According to r²SCAN+rVV10, Sc₄SnSbTe₂ in P2/m has a plasma frequency of 3.42 eV, an RMS Fermi velocity of 6.16 ×10⁵ m/s, a ρ·λ of 26.1 ×10⁻¹⁶ Ω m², a smallest principal plasma frequency of 3.34 eV, a largest intraband plasma frequency of 3.48 eV and a ρλ product along the best axis of 25.4 ×10⁻¹⁶ Ω m².
At the r2SCAN level, eta-carbide Mo₆Ni₆C shows a plasma frequency of 2.21 eV, an RMS Fermi velocity of 1.53 ×10⁵ m/s and a ρ·λ of 17.0 ×10⁻¹⁶ Ω m².